Simulation summary

Task: estimate the r²SCAN result for Ba3P2F4 (space group C2221).
Answer: shear modulus G 20 GPa and Young's modulus E 52 GPa